Simulation summary

DD-PBE0 on HSE06 geometries gives a vacancy of O next to interstitial H in α-Al2O3 (R-3c) (charge 0, spin 1/2, about C1 symmetry, nucleus: Al with 5 O at 1.87 to 2.02 Å, with the most spin) (remark: this charge is never the stable one) a ²⁷Al CQ of -5.62 MHz and a spin density integrated over the atom's Voronoi cell of 0.274 electrons.
r²SCAN on HSE06 geometries gives the P_Si–F_i pair in α-quartz silicon(IV) oxide (P3221) (charge +1, spin 1/2, about C1 symmetry, nucleus: F with 1 Si at 1.64 Å, part of the defect, 3.49 Å from the atom with the most spin) (remark: HSE06, which gave the structure, may spread the hole too far; in a test radical the isotropic part was over 25% off the all-electron value) an isotropic part of the fluorine-19 hyperfine coupling of 3.28 MHz and an anisotropic hf coupling A_aniso of ¹⁹F (A∥ = A_iso + 2A_aniso) of 26.0 MHz.
DD-RSH-CAM predicts that the point defect Ru_i in trigonal tellurium (remark: a lower state may be missing; a charge may not be stable; this method missed its lab check) has a maximum stable charge state of 2 e and a lower end of the stable charge-state range of -1 e.
r2SCAN gives the point defect N_i in monoclinic hafnium(IV) oxide (net spin 0 μB at charge +1 and 1 μB at charge 0, in a metastable form at charge 0) (remark: one vibration describes it poorly; from an extrapolated curve; such values missed their lab check) a Huang–Rhys S of the final charge state 0 after a vertical transition at the geometry of charge state +1 of 110.
r²SCAN+rVV10//rev-vdW-DF2 gives the reaction Ru(Me-amd)2(CO)2* → Ru(Me-amd)2(CO)* + CO* on Ru(0001) precovered with 10.1 H per nm² (1.59 nm² cell, Me-amd: N,N'-dimethylacetamidinate) (remark: the same calculation in rev-vdW-DF2 missed its lab check on clean surfaces' barriers; the search may have missed a lower arrangement of the layer) an intrinsic activation energy of the surface step, from the adsorbed reactant of 0.33 eV.
rev-vdW-DF2//r²SCAN+rVV10 gives the reaction La* + pyridine(g) → La(py)* (py = pyridine) at a top La atom (originally bonded to 9 F) on LaF3 (0001) (1.33 nm² cell) (remark: not checked against measurements) a ΔE of ligand uptake of -0.84 eV.
r²SCAN+rVV10 gives a surface Si atom (bonded to H and 2 Si, and to C of the adsorbate; 0.1 Å below the adsorbate-free surface's top heavy atom) beside reacted InMe3 (split into CH3In (on Ge) and 2 × CH3 (on Si)) on H/Si0.5Ge0.5(100)-(2×1) with two H per dimer, one on each atom (coverage 0.82 per nm²) (remark: one random arrangement of the alloy; other products may be lower) a length of the Si–H bond of 1.49 angstrom, a Si-Si bond length (min) of 2.33 angstrom, a max. Si-Si bond distance of 2.38 angstrom and a distance from surface Si to the bonded C atom of the adsorbate of 1.90 angstrom.
rev-vdW-DF2 predicts that the reaction CH2C(N)NH2* → CH2C(N)NH* + H* on Ni/Si-terminated NiSi(111) (remark: the surface itself rearranges) has a breaking N-H bond distance at the TS of 1.47 angstrom, a transition-state imaginary-mode wavenumber with immobile slab atoms, sign dropped of 1353 cm⁻¹, a total net Bader charge of the adsorbed species in the TS geometry of -1.86 e and a zero-point energy correction to the forward activation energy of -0.18 eV.
CCSD(T)//ωB97X-D3(BJ) gives the process POCl(g) + e⁻ → PO(g) + Cl⁺(g) + 2e⁻ (remark: not checked against measurements) a thermochemical threshold Eth(0 K) of 16.59 eV.
HSE06 predicts that the point defect Os_i in elemental silicon-I (charge 0, spin 1, about Td symmetry, nucleus: Si with 4 Si at 2.35 to 2.36 Å, 4.51 Å from the atom with the most spin, mean of 12 alike) (remark: the isotropic part lacks core polarization) has a weakest principal silicon-29 hyperfine coupling of -10.9 MHz, an intermediate-magnitude principal value of the ²⁹Si hyperfine tensor of -11.2 MHz and a largest-magnitude principal component of A(²⁹Si) of -13.7 MHz.
HSE06 gives the point defect Se_O in sinoite (disilicon dinitride oxide) (with the pure elements as reservoirs) (remark: not checked against measurements) a ΔHf (EF = E_VBM + Eg/2) of 4.95 eV, a defect charge state q (EF at midgap) of 0.00 e, a formation energy in the +1 charge state with the Fermi level at the valence band maximum of 4.28 eV and a formation energy in the 0 charge state with the Fermi level at the valence band maximum of 4.95 eV.
r²SCAN+rVV10 gives Ti_4 on clean Ta-terminated θ-TaN(0001) (unreacted with the surface) (remark: this method missed its lab check; the program warned about an electronic state; the slab's magnetism may be an artefact) an energy of the heaped or upright form less the flat-lying form of 2.77 eV.
LAK on r²SCAN geometries predicts that a Zn atom (neighbours O at 1.89, 1.92 and 1.92 Å; H at 1.68 Å; nearest metal Ga at 2.82 Å; 1.68 Å from the defect) at an O vacancy holding two H (charge +1; as two H on metals; the missing O was bonded to 2 In and 2 Zn; nearest metals In at 2.0 Å, In at 2.2 Å, Zn at 2.2 Å, Zn at 2.3 Å and Ga at 3.4 Å) in reduced-density amorphous InGaZnO4 (ρ = 5.24 g cm⁻³) (remark: a learned potential made the glass; the isotropic part lacks core polarization; this form is never the stable one in HSE06) has a ⁶⁷Zn isotropic hyperfine parameter A_iso of -42.8 MHz, a smallest-magnitude principal value of the ⁶⁷Zn hyperfine tensor of -27.0 MHz, a principal ⁶⁷Zn hyperfine coupling constant of intermediate magnitude of -36.4 MHz and a principal ⁶⁷Zn HFCC (largest in magnitude) of -65.0 MHz.
B3LYP-D4/C-PCM gives the second intermediate in the aqueous cleavage of the Si-O bond of Si(OSiH3)2(NH2)-OSiH3 (a cluster model of silicon oxynitride) by HF (3 further explicit waters, etchant at 1 mol/L, associative path; at this point: adduct) a r(Si–O_leaving) of 1.740 angstrom, a Si-F bond length (entering group) of 1.694 angstrom and an angle θ between the newly formed bond and the bond to the leaving group (LG) of 90 °.
PBE0-D3(BJ) gives the gas-phase reaction Ru(CO)4(PF3) → Ru(CO)4 + PF3 a Ru-P internuclear distance to the outgoing ligand in the undissociated reactant of 2.235 angstrom, a Σ(Wiberg-Mayer bond orders) to the leaving ligand of 0.62, a k_rel (relaxed force constant) of the bond undergoing dissociation of 196 N/m, a net charge on the dissociating ligand in the undissociated reactant from Bader analysis of 0.01 e and an electronic dissociation energy with fragments kept at their geometries in the reactant of 179 kJ mol⁻¹.
r²SCAN+rVV10 predicts that Nd-doped wurtzite AlN with Nd on 33.3% of cation sites (stress-free, one quasi-random Al32Nd16N48 cell) has a density ρ of 5.083 g/cm3, an effective polar phonon wavenumber perpendicular to c of 475 cm⁻¹ and an effective polar phonon frequency along c of 420 cm⁻¹.
r2SCAN predicts that fcc Rh symmetric tilt Σ5 (310)/[001] GB with N solute (one solute atom per 0.91 nm²) (remark: only its sign was checked against measurements) has a Rice-Wang change in cleavage work per impurity atom (negative when embrittling), impurity at its minimum-energy site on either cleaved surface of -1.13 eV and a W_sep(segregated) − W_sep(clean), solute at the lowest-energy site on either fracture surface of -0.20 J m-2.
DD-PBE0 + transition-state theory with r²SCAN prefactors predicts that substitutional hydrogen on an oxygen site, H_O, in amorphous indium gallium zinc oxide (In:Ga:Zn = 10:1:1) (mean over sites) (remark: a learned potential made the glass; not checked against measurements; in r2SCAN it would probably ionise first at some sites) has a log10 of the hop rate (s⁻¹) for the lowest-barrier jump of metal-bound H to form a hydroxyl, charge state +1, 100 °C of -1.0, a log10 of the hop rate (s⁻¹) for the lowest-barrier jump of metal-bound H to form a hydroxyl, charge state +1, 250 °C of 3.1 and a log10 of the hop rate (s⁻¹) for the lowest-barrier jump of metal-bound H to form a hydroxyl, charge state +1, 400 °C of 5.4.
LDA gives Ba-alloyed SrZrO3 perovskite with 6 Ba on the Sr sublattice per 8 formula units (one quasi-random cell, stress-free) (remark: not checked against measurements) an E_form from 0.25 perovskite-type SrZrO3 and 0.75 perovskite-type BaZrO3 of 43.3 meV per formula unit.
optB88-vdW//rev-vdW-DF2 gives splitting of chemisorbed CH3NCH2 into adsorbed CH3NCH and a hydrogen adatom on Si-terminated NiSi2(111) (remark: the same calculation in rev-vdW-DF2 missed its lab check) an intrinsic activation energy of the surface step, from the adsorbed reactant of 0.86 eV and a TS energy vs. gas-phase reactant of -0.55 eV.
transition-state theory on rev-vdW-DF2//r²SCAN+rVV10 gives (cyclopentadienyl)tris(dimethylamido)hafnium adsorbed on a full inhibitor layer of butyl(dimethylamino)dimethylsilane (bound by SiMe2(nBu)(NMe2) → SiC8H20N* + ½ H2; 2.0 per nm²), less one molecule per cell, on clean W(110) (1.48 nm² cell) (remark: not checked against measurements; it binds more strongly between the inhibitors; rates may be too high at low temperature; with estimated vibrations) an Arrhenius parameter Ea of molecular desorption at 250 °C of 0.70 eV, a log10 k_des (k_des in s⁻¹) for desorption of the intact molecule at 150 °C of 10.7 and a log10 k_des (k_des in s⁻¹) for desorption of the intact molecule at 250 °C of 12.3.
rev-vdW-DF2 predicts that the reaction Ni(CH3CH(CH2)CH3)(tmeda)Cl* → Ni(tmeda)Cl* + CH3CH(CH2)CH3* on Al/Ni-terminated NiAl(110) (tmeda: tetramethylethylenediamine) (remark: this method puts whole depositions too far uphill) has a reaction energy with each species adsorbed separately of -0.83 eV.
HSE06 on r²SCAN+rVV10 geometries predicts that polar orthorhombic (Pca21) ZrO2 with Ga on 6.25% of the cation sites and Ta on 6.25% of the cation sites (stress-free, one quasi-random Zr28Ga2Ta2O64 cell, uniform polarization reversal through the tetragonal structure) has a calculated energy gap (at the transition state) of 5.42 eV.
ωB97X-D3(BJ) gives the product complex of the gas-phase reaction H2O + Si(OCH3)(OSiH3)3 → CH3OH + Si(OH)(OSiH3)3 (singlet; second reactant: a molecular model of a methoxy group; surface modeled: silica) a S − S(separated reactants) at 298 K and 1 bar of -158.4 J/(mol K) and an overall charge on the first reactant's atoms by Hirshfeld (stockholder) partitioning of 0.05 e.
ωB97M-V//ωB97X-D3(BJ) gives gaseous Ru(acac)(CO)2 (name: (acetylacetonato)dicarbonylruthenium) a positive-ion energy change on relaxing from the neutral's geometry of -0.89 eV and an energy change on structural relaxation of the anion after vertical electron attachment of -0.15 eV.
rev-vdW-DF2 on r²SCAN+rVV10 geometries predicts that one Xe atom on free-standing monolayer h-BN with a ten-atom hole (two fused rings) whose 8 rim atoms each carry one H (the relaxed defect's two sides differ, and one is called the upper) (remark: r2SCAN+rVV10 missed its lab check on the few such cases measured; partly strain, at r2SCAN+rVV10's lattice constant) has a relative energy of the membrane-crossing TS (free gas + sheet = 0) of 0.47 eV and a barrier to pass through the sheet from its physisorption well on the upper side of 0.62 eV.
CCSD(T)//ωB97X-D3(BJ) gives the reaction YCl(g) → Y(g) + Cl(g) (remark: not checked against measurements; an atom's spin-orbit lowering may be too small) a bond dissociation energy (BDE) at 0 K of 5.29 eV.
ωB97M-V//ωB97X-D3(BJ) gives gaseous VOBr⁻ (quartet, anion of: bromooxovanadium) (remark: the doublet is spin-contaminated, so the true gap may differ much) an electronic energy difference E(doublet) − E(quartet) of 0.41 eV.
CCSD(T)//ωB97X-D3(BJ) gives the gas-phase ion-pair formation e⁻ + TiMe → Ti⁺ + CH3⁻ + e⁻ (remark: not checked against measurements) a thermochemical threshold Eth(0 K) of 9.02 eV.
r²SCAN+rVV10//rev-vdW-DF2 gives the reaction OH* → H* + O* on Mo(110) precovered with 10.7 O per nm² (1.12 nm² cell) (remark: the same calculation in rev-vdW-DF2 missed its lab check on clean surfaces' barriers; the layer rearranges into a lower form than its reference; the layer has a lower arrangement that the search missed) a reverse activation barrier from the separately adsorbed products of 1.83 eV.
PBEsol gives C-doped t-Hf0.5Zr0.5O2 (P42/nmc, 3.12% C on cation sites) (stress-free, one quasi-random Zr16Hf15CO64 cell) (remark: the same calculation in r2SCAN+rVV10 missed its lab check; the tetragonal cell is distorted, and is tetragonal only on average) a ΔE relative to the polar Pca2_1 phase of 37.4 meV per formula unit.
r²SCAN+rVV10 predicts that O-for-S substitution in a suspended 2H Janus WSSe monolayer (remark: not checked against measurements) has a formation energy in the neutral charge state with gas-phase O2 and α-S as references of -1.24 eV.